DFT results

Q: What does HSE06 give for orthorhombic Nb$_2$LiO$_5$ (space group Cmcm, #63)?
A: The calculated band-gap energy is 0.6 eV.

Q: What does r2SCAN+rVV10 give for MgCaBaSb2 (space group Cmc2_1)?
A: The BTE-calculated LTC along the a axis at room temperature using r2SCAN is 2.80 W/mK, the κ$_{lat}$,b (300 K, BTE, r2SCAN) is 2.02 W/mK, the lattice thermal conductivity κ$_L$ in the c direction at room temperature from the phonon BTE with the r2SCAN functional is 1.67 W/mK, the Λ$_{50}$ at room temperature (phonon BTE, r2SCAN) is 28.0 nm, the r2SCAN-BTE orientationally averaged lattice thermal conductivity at room temperature in the isotopically pure limit is 2.19 W/mK and the four-phonon scattering rate of heat-carrying phonons normalized to their total rate at room temperature (Boltzmann equation, r2SCAN functional) is 9.4 %.

Q: What does HSE06 give for orthorhombic Bi$_2$Ag$_4$O$_5$ (space group Pnna, #52)?
A: The calculated E$_g$^dir is 3.01 eV, the theoretical density is 8.03 g/cc and the decomposition energy ΔE$_d$ (compound minus competing phases) is 10 meV per atom.

Q: What does r2SCAN+rVV10 give for orthorhombic TiZnCsOF$_5$ (space group Imma, #74)?
A: The net magnetic moment μ is 0.0 Bohr magnetons per atom.

Q: What does Meep, on r2SCAN with the gap of HSE06 give for monoclinic Ru$_2$Bi$_5$O$_{12}$ (space group C2/m, #12)?
A: The extinction ratio of the wire grid at 365 nm is 8.5 dB and the transmittance of the wire-grid polariser at a wavelength of 365 nm is 79 %.

Q: What does r2SCAN give for PbLu2Se4 (space group Pnma)?
A: The formation enthalpy is -1.7 eV atom⁻¹.

Task: estimate the HSE06 result for Zn2TeS (space group Cm).
Answer: net magnetic moment μ 0.0 Bohr magnetons per atom

Q: What does HSE06 give for tetragonal ZrRb$_4$Te$_4$ (space group P4$_2$/nmc, #137)?
A: The net magnetic moment μ is 0.0 Bohr magnetons per atom.